{"formula": "beta-Si3N4", "sg": "P63/m", "case": "Hf on Si's site, charge -2", "xc": "r2SCAN", "minimum principal value of the onsite force-constant tensor Φii of the hafnium atom [eV/Å²]": 20.5, "intermediate principal on-site spring constant k_mid of hafnium [eV/Å²]": 38.9, "on-site IFC of Hf (stiffest axis) [eV/Å²]": 39.5}